DFT results

| formula | system | theory | remark | substitution energy [eV] |
|---|---|---|---|---|
| 4Ha-tantalum(IV) selenide | Pd_{Ta} center (site 1 of 3), site fraction 1/16 | HSE06+D3(BJ) | doubtful: the cells may differ in a second way, such as a distortion that only some of them made, so their differences needn't come from the stated change | 1.6 |